Crystal; Space group; Case; Method; Energy relative to the unstrained cell [meV/atom]; Mean in-plane stress, positive in tension [GPa]
H2CdO2; P-3m1; -0.8% biaxial strain in the (0001) plane; PET-OMAD-S+D3(BJ) (machine-learned potential); 0.520; -1.126
LuSi₂TaO₈; I-4; biaxially strained by +2.4% in the (001) plane; MACE-MPA-0+D3(BJ) (machine-learned potential); 15.48; 10.20
LuAlO₃; P6₃/mmc; biaxially strained by -1.5% in the (10-10) plane; DFT-r2SCAN; 5.582; -4.967
ScBN₂; C2/m; biaxially strained by -2.4% in the (001) plane; SevenNet-l3i5 (machine-learned potential); 16.07; -10.92